Calculated properties

S on Si's site next to Sb on Si's site in diamond cubic Si in Fd-3m (charge 0, spin 1/2, about C3v symmetry, nucleus: S with 3 Si at 2.31 Å, part of the defect, 2.31 Å from the atom with the most spin) was studied in HSE06 (remark: the cell is far too small for this state; the isotropic part lacks core polarization), where its smallest-magnitude principal value of the ³³S hyperfine tensor equals 136 MHz, its ³³S principal hyperfine coupling constant of intermediate magnitude equals 136 MHz and its ³³S HFC tensor principal component (largest in magnitude) equals 144 MHz.